DFT results

Q: What does LC-ωPBE give for a dangling bond of C3≡Si• type near the SiO2/4H-SiC(1-100) interface (0.2 Å into the 4H-SiC from interface 1, total charge 0, reaction: Si• + HF → Si-F + H) (remark: one path at one site in one model; the released atom ends up bonded, not free; the products have a lower arrangement; not checked against measurements)?
A: The energy of reaction (final minus initial state) is 0.25 eV.

Q: What does rev-vdW-DF2 give for the reaction Ni(dmap)2* → Ni(dmap)* + dmap* on Ni/Si-terminated NiSi(111) (dmap: 1-dimethylamino-2-propoxide)?
A: The TS Ni···O distance (bond cleavage) is 2.72 Å, the ν_imag of the transition state (magnitude, slab frozen) is 78 cm-1, the net adsorbate charge at the transition state from Bader analysis is -1.70 e and the ZPE correction to the forward barrier is -0.01 eV.

Q: What does r2SCAN give for an O atom (bonded to 3 Ga; 3.66 Å from the defect) (the higher in shift of 2 such) at interstitial H (charge -1; as a hydroxyl; nearest metals Ga at 2.4 Å, Ga at 2.4 Å, Ga at 2.5 Å, Ga at 2.7 Å and In at 2.9 Å) in amorphous In-Ga mixed oxide with a molar In-to-Ga ratio of 1:2 (remark: not checked against measurements; a learned potential made the glass; metals trap two of the electrons, and in HSE06 such forms are almost never as stable as charge +1; includes a lasting rearrangement of the glass; without the cell's charged background, about 0.2 eV higher per unit of positive charge; with the core hole its sign may differ)?
A: The O 1s XPS binding energy shift (initial-state approximation) referenced to the mean of all O sites in the defect-free film is 1.12 eV and the defect-induced initial-state shift in the O 1s binding energy of the same atom is 0.25 eV.

Q: What does r2SCAN give for a Co_{Y} center in cubic Y2O3 [Ia-3, No. 206] (Y site with O coordination number 6 and average bond distance 2.28 Å, supercell moment 5 μB for charge +3, 6 μB for charge +2) (remark: the same atoms are lower as another defect; may be a broken-symmetry spin state; the spin is unsure; one charge would lose its carrier to a band; from an extrapolated curve; such values missed their lab check)?
A: The relaxation energy in charge state +3, from the equilibrium geometry of charge state +2 is 0.70 eV and the Huang–Rhys S of the final charge state +3 after a vertical transition at the geometry of charge state +2 is 20.

Task: estimate the HSE06 result for substitutional chlorine on the carbon site paired with substitutional vanadium on the silicon site in 4H-SiC (4H polytype, charge -1, spin 3/2, on the hexagonal site of C and the hexagonal site of Si, about Cs symmetry, nucleus: Si with 4 C at 1.84 to 1.91 Å, 2.78 Å from the atom with the most spin).
Answer: local spin population from Voronoi analysis 0.067 electrons, PAW-sphere s spin population of the atom 0.003 electrons, net p-electron spin within the atom's projector augmented-wave sphere 0.007 electrons and atomic d spin population ρd (PAW sphere) 0.013 electrons

Q: What does HSE06 give for a Tc_{Al} center in wurtzite AlN (charge -1, spin 5/2, about C3v symmetry, nucleus: Al with 4 N at 1.85 to 1.90 Å, 3.07 Å from the atom with the most spin, mean of 3 alike) (remark: the isotropic part lacks core polarization)?
A: The principal ²⁷Al hyperfine coupling of smallest magnitude is 1.61 MHz, the intermediate-magnitude principal value of the ²⁷Al hyperfine tensor is 2.25 MHz and the largest-magnitude principal value of the ²⁷Al hyperfine tensor is 3.27 MHz.

Task: estimate the HSE06 result for a Re_{Ga} center in beta-Ga2O3 (Ga site with O coordination number 6 and average bond distance 2.00 Å, supercell moment 1 μB for charge +3, 2 μB for charge +2) (remark: the carrier changes its orbital on the way; from an extrapolated curve; such barriers missed their lab check, and real ones can be far lower).
Answer: Eb,n (classical, CC diagram, q = +3 before capture) 1.06 eV

Task: estimate the HSE06 result for an Au_{Si}-Sb_{Si} pair in Si-I (charge 0, spin 1, about C3v symmetry, nucleus: Au with 3 Si at 2.39 to 2.40 Å and 1 Sb at 2.62 Å, part of the defect and with the most spin) (remark: transition-metal guests' couplings missed their lab check; the ground state is unsure; the orbital term is left out, and may be large).
Answer: principal component of the ¹⁹⁷Au HFC tensor with the smallest absolute value -36.3 MHz, ¹⁹⁷Au principal hyperfine coupling constant of intermediate magnitude -36.3 MHz, largest-magnitude ¹⁹⁷Au hyperfine A-tensor eigenvalue -69.2 MHz and ¹⁹⁷Au isotropic hyperfine coupling from core spin polarization -3.60 MHz